Computed values

a free-standing (001) film of 6 cation layers cut from θ (C2/m) Al2O3, indexed on a 11.8 × 2.9 × 5.6 Å cell, 2×1 cell, with 1 H2O taken up on each face per 34 Å² cell
functional: r2SCAN+rVV10
remark: not checked against measurements
E − E(bulk R3̄c corundum + free H₂O) at 0 K: 248.6 meV per cation
energy of the crystal that it was cut from relative to the bulk α (corundum, R-3c) phase: 76.9 meV per cation